Calculated properties

| Compound | Case | Functional | Remark | Harmonic wavenumber [cm-1] |
|---|---|---|---|---|
| amorphous SiO2 with 4.1 OH per nm² | band of the Si-O stretch of OH bonded to Ru and Si (mixed with the Si-O stretch of OH bonded to Si; one mode per cell) at the reacting site before the step O-H* + O-Ru(C5H5)* → (O)2Ru* + CpH (earlier: RuCp2 binds at O-H and loses Cp as CpH), 1.5 nm² cell | r2SCAN+rVV10 | such values missed their lab check in r2SCAN+rVV10; one small patch, and a learned potential made the glass | 913 |